DFT results

According to r2SCAN+rVV10, RuCp2 adsorbed on α-cristobalite SiO2(101) with 4.9 single silanols per nm² (molecular adsorption, coverage 0.61 nm⁻²) (remark: this method missed its lab check) has an electronic adsorption energy ΔE_ads, exothermic negative of -0.81 eV. At the r2SCAN+rVV10 level, a free-standing (111) film of 5 cation layers cut from polar orthorhombic (Pca21) HfO2 (polar axis c, with 3 NH3 taken up on each face per 45 Å² cell) (remark: not checked against measurements; the lowest empty level may be a vacuum state; sensitive to the arrangement of H; the k-mesh can miss a band edge) shows an E_ea (positively polarised face) of 0.58 eV, an electron affinity (EA) on the face with negative polarisation charge of 2.18 eV and a theoretical electronic band gap (counting any surface states) of 2.22 eV. At the LAK on r2SCAN geometries level, an H atom (neighbours In at 1.80 Å (which has 5 O), In at 2.16 Å (3 O); nearest O at 2.42 and 2.65 Å) at an O vacancy holding one H (charge -1; as H on metal; the missing O was bonded to 3 In; nearest metals In at 1.6 Å, In at 2.1 Å, In at 2.2 Å, Ga at 2.9 Å and Ga at 3.5 Å) in amorphous InGaZnO4 (cooled at 3 K/ps) (remark: such values missed their lab check, which had only other elements; a learned potential made the glass; metals trap two of the electrons, and in HSE06 such forms are almost never as stable as charge +1) shows a ²H C_Q of 0.054 MHz and an electric-field-gradient (EFG) asymmetry η of 0.24. At the r2SCAN level, cleavage through a sheet of interstitial H in the (111) plane of aluminum (space group Fm3̄m, cubic) (4.84 H atoms/nm² (1 per 3 primitive surface cells), charge-neutral supercell, cleaved between atomic layers 2.30 Å apart) shows a change in relaxed ideal work of fracture per H atom (energy at the new surface minus that in the bulk, negative if embrittling) of -0.60 eV and a relative shift of the relaxed separation work from the pure-crystal value of -24.7 %. At the r2SCAN-D4//ωB97X-D3(BJ) level, the formation of the Mo(OH)₂⁺/OH⁻ ion pair in electron collisions with free Mo(OH)₃ molecules (remark: not checked against measurements) shows a thermochemical threshold at 0 K of 9.80 eV. According to LAK on r2SCAN geometries, a Ga atom (bonded to 4 O; 2.86 Å from the defect) at interstitial H (charge -1; as H on metal; nearest metals In at 1.7 Å, Zn at 1.9 Å, Ga at 2.3 Å, Ga at 2.9 Å and In at 3.3 Å) in amorphous 1:3:2 indium-gallium-zinc oxide (remark: such values missed their lab check; a learned potential made the glass; usually not the lowest form at this charge) has a ⁷¹Ga quadrupolar coupling constant C_Q of 13.6 MHz. According to harmonic transition-state theory on optB88-vdW//rev-vdW-DF2, CH₃CH₂C* → CH₃CHC* + H* on the Si-terminated tetragonal MoSi₂(112) surface (remark: the same calculation in rev-vdW-DF2 missed its lab check on barriers; the surface itself rearranges) has a common logarithm of the rate constant of the back reaction in s⁻¹ per site, at 300 °C and unit coverages of 4.6. According to r2SCAN+rVV10, clean ZrN(100) with adsorbed SiCl₄ (molecular adsorption, coverage 0.73 nm⁻²) (remark: this method missed its lab check; partly dissociated, with a bond stretched by over 18%; at best metastable, as a reacted form is lower in r2SCAN+rVV10) has an electronic adsorption energy ΔE_ads, exothermic negative of -3.53 eV. At the r2SCAN+rVV10 level, the reaction N-H* + Hf(NMe2)4 → N-Hf(NMe2)3* + HNMe2 (Hf(NMe2)4 = tetrakis(dimethylamido)hafnium) at a full inhibitor layer of bis(dimethylamino)dimethylsilane (bound by SiMe2(NMe2)2 + H* → SiC4H12N* + C2H7N; 2.0 per nm²), less one molecule per cell, on β-Si3N4(0001) with 6.0 OH and 6.0 NH per nm² (1.50 nm² cell) (remark: an unconfirmed saddle; other bonds change too; the slab has a lower form) shows a smaller reactive H-N separation at the transition state of 1.25 Å, a TS H···N distance, longer reacting contact of 1.41 Å, a smaller reactive Hf-N separation at the transition state of 2.17 Å and a TS Hf···N distance, longer reacting contact of 3.39 Å. According to B2GP-PLYP-D3(BJ)//ωB97X-D3(BJ), dissociative electron capture by gaseous Ga(SiCl₃)Cl₂ to form the GaCl₂⁻ anion and neutral SiCl₃ (remark: not checked against measurements) has a thermochemical threshold at 0 K of -0.14 eV. According to r2SCAN+rVV10, one CH4 molecule in OSG network (SiCOH) of composition Si₂₂C₂₂O₃₃H₆₆ with as many CH3 groups as silicon atoms (static structure, most stable location in one simulation box, center-to-nearest-atom distance in undisturbed glass: 2.64 Å, shortest H···H contact: 2.31 Å) (remark: the glass is a bond-switching model) has a highest harmonic frequency of the guest (host atoms fixed) of 3140 cm⁻¹, a 2nd highest harmonic frequency of the guest (host atoms fixed) of 3130 cm⁻¹, a 3rd highest harmonic frequency from the guest-only partial Hessian of 3120 cm⁻¹, a harmonic vibrational frequency of the guest's 4th highest mode with the glass atoms frozen of 3000 cm⁻¹, a harmonic vibrational frequency of the guest's 5th highest mode with the glass atoms frozen of 1550 cm⁻¹ and a harmonic vibrational frequency of the guest's 6th highest mode with the glass atoms frozen of 1540 cm⁻¹. At the PBE0-D3(BJ)//ωB97X-D3(BJ) level, the gas-phase dissociative ionization e⁻ + Si(OMe)(OEt) → Si(OMe) + OEt⁺ (rearranged) + 2 e⁻ (remark: not checked against measurements) shows a thermochemical threshold at 0 K of 10.90 eV. At the CCSD(T)//ωB97X-D3(BJ) level, the reaction CH₂FCF₃(g) + e⁻ → CH₂FCF₂⁺(g) + F⁻(g) + e⁻ (parent molecule: 1,1,1,2-tetrafluoroethane) (remark: not checked against measurements) shows a thermochemical threshold at 0 K of 10.37 eV. According to optB88-vdW//rev-vdW-DF2, the surface step CH₃CH(CH₃)CH₃(ads) → CH₃C(CH₃)CH₃(ads) + H(ads) on CsCl-structured RuSi(110) with mixed Ru/Si termination (remark: the same calculation in rev-vdW-DF2 missed its lab check) has an E_a from the adsorbed reactant of 1.39 eV and an E_TS relative to the gas-phase reactant of 0.82 eV. According to HSE06 on r2SCAN geometries, an O atom (bonded to 1 Ga and 3 Zn at 1.95 to 2.07 Å) in amorphous 1:1:2 indium-gallium-zinc oxide (quenched structure 2, no defects) (remark: such values missed their lab check; a learned potential made the glass; the sign means little, as η is near 1) has a ¹⁷O quadrupolar coupling constant C_Q of 2.01 MHz. According to optB88-vdW//rev-vdW-DF2, the ligand dissociation step Ru(acac)(CO)(ad) → acac(ad) + Ru(CO)(ad) on the (101̄5) facet of Ru (acac: acetylacetonate) (remark: this method puts whole depositions too far uphill) has a ΔE of reaction with adsorbates at infinite separation of -0.14 eV. At the optB86b-vdW on r2SCAN geometries level, interstitial sodium (Naᵢ) diffusion in TiAlN₂ (space group I4₁/amd, tetragonal) (chemically ordered alloy) (remark: not checked against measurements; a lower, disordered structure isn't counted) shows a diffusion barrier along [001] of 1.19 eV, a 3D migration barrier of 1.31 eV, a transition-state solution energy of Na, highest saddle, vs. elemental bulk Na of 10.30 eV, a ΔE (true interstitial − most stable form, on a host atom's site) of 1.00 eV and a migration barrier for purely interstitial diffusion, without occupying a host lattice site of 0.18 eV. At the r2SCAN+rVV10 level, free-standing SnO₂(100) (α-PbO₂-type parent phase, Pbcn, No. 60, thickness of 10 cation layers) (bare slab, Miller indices for a 4.7 × 5.7 × 5.2 Å cell) (remark: not checked against measurements) shows an out-of-plane distance between metal-ion layers 1 and 2, numbered from each free surface and averaged over the two of 2.342 Å, an out-of-plane distance between metal-ion layers 2 and 3, numbered from each free surface and averaged over the two of 2.360 Å, an out-of-plane distance between metal-ion layers 3 and 4, numbered from each free surface and averaged over the two of 2.367 Å, an out-of-plane distance between metal-ion layers 4 and 5, numbered from each free surface and averaged over the two of 2.367 Å and an out-of-plane distance between metal-ion layers 5 and 6, numbered from each free surface and averaged over the two of 2.368 Å. At the ωB97M-V without VV10//ωB97X-D3(BJ) level, gaseous RhH(PF3)4 (name: hydridotetrakis(trifluorophosphine)rhodium) shows a permanent dipole moment (PDM) of 0.41 D. At the ωB97M-V/C-PCM//B3LYP-D4 level, Si–O bond cleavage in Si(OH)F₂-OSi(OH)₃ (a cluster model of SiO₂) by OH⁻ in aqueous solution (explicit solvation by 3 further H2O, 1 mol dm⁻³ etchant, by an associative mechanism) (remark: this method missed its lab check) shows a Gibbs free energy barrier at 25 °C (largest rise from the reactants or any preceding minimum) of 56.6 kJ mol⁻¹ and a common logarithm of the transition-state theory (TST) rate per bond per second in 1 molar etchant at 25 °C of 2.9. According to PBE0-D3(BJ)/SMD//B3LYP-D4, the aqueous cleavage of the Ti-N bond of Ti(OOH)(OH)2-NHTi(OH)3 (a cluster model of titanium nitride in peroxide) by HO2⁻ (keeping its O-O bond) (3 additional explicit water molecules, 1 M etchant, pathway in which the metal first binds the incoming group) (remark: this method missed its lab check; the metal has fewer neighbors than in many solids, so may react far more easily than its film; the metal may hold too few waters; ωB97M-V's barriers on metals are below measured ones; forms with a further bridge, which can be much lower, were left out) has a Gibbs free energy barrier at 25 °C (largest rise from the reactants or any preceding minimum) of 39.8 kJ mol⁻¹ and a common logarithm of the transition-state theory (TST) rate per bond per second in 1 molar etchant at 25 °C of 5.8. At the rev-vdW-DF2 level, *NH₃ + *O → *NH₂ + *OH on Ir(211) (remark: this method missed its lab check; the barrier may be too low, as DFT didn't follow the whole path) shows an E_TS − E_IS, with the reactants adsorbed separately as the initial state of 0.82 eV. According to ωB97X-D3(BJ), the gas-phase silylation reaction RhH(CO)₄ + Si₂H₆ → Rh(SiH₃)(CO)₄ + SiH₄ has an activation entropy ΔS‡ at 298 K and 1 bar for the singlet pathway from isolated reactants of -155.6 J/(mol K) and a zero-point energy of the singlet transition state relative to the separated reactants of 0.3 kJ mol⁻¹. At the PBE0-D3(BJ) level, the gas-phase reaction CH3CH(CH3)NCHCHNH → CH3CHCH2 + NHCHCHNH (remark: not checked against measurements) shows a heat of reaction, ΔH, at 298 K of 105.0 kJ mol⁻¹ and a ΔS_rxn (298 K, 1 bar) of 170 J/(mol K).